Simulation summary

Formula & Symmetry & Functional & Cell volume per atom [Å3/atom] \\
\hline
W2TiS6 & P-6m2, hexagonal & r2SCAN+rVV10 & 19.0 \\